DFT results

Task: estimate the r2SCAN ΔSCF on r2SCAN+rVV10 geometries result for a surface Ti atom (bonded to 2 F and 4 O, and to O of the adsorbate; 1.5 Å below the adsorbate-free surface's top heavy atom) beside intact adsorbed EtOH on F-covered anatase TiO2(101) surface with 5.2 nm⁻² terminal and 5.2 nm⁻² bridging F (coverage 0.86 per nm²) (remark: its lab check passed, but had no case like this; its calibration, in a metal, may not carry over; less sure, as electrons probably drifted into a level that the hole pulls down; functionals disagree widely; less sure for a transition metal in a compound).
Answer: core-level Ti 2p3/2 binding energy (from the vacuum level of the adsorbate-free surface, calibrated to one measured line) 465.83 eV

Q: What does PBEsol ΔSCF on r2SCAN+rVV10 geometries give for a surface Ti atom (bonded to 7 Si, and to Cl of the adsorbate; 0.1 Å above the adsorbate-free surface's top heavy atom) beside reacted AlMeCl2 (inserted into a surface bond) on clean (001) face of TiSi2 in the C54 structure (coverage 0.64 per nm²) (remark: its lab check passed, but had no case like this; the thin slab distorts; the surface is metastable, as it has a lower form; its calibration, in a metal, may not carry over; other products may be lower)?
A: The core-level Ti 2p3/2 binding energy (from the Fermi level, calibrated to one measured line) is 453.98 eV.

Q: What does PBEsol ΔSCF on r2SCAN+rVV10 geometries give for a surface Ti atom (bonded to 9 Ti, and to Co of the adsorbate; level with the adsorbate-free surface's top heavy atom) beside the adsorbed product of the step CoCp(CO)2 → Co(C5H5)(CO)* + CO* on clean (0001) surface of titanium (coverage 0.84 per nm²) (remark: its lab check passed, but had no case like this; the product may have lower forms)?
A: The core-level Ti 2p3/2 binding energy (from the Fermi level, calibrated to one measured line) is 453.67 eV and the core-level Ti 2p3/2 binding-energy shift (relative to the substrate's own line) is -0.07 eV.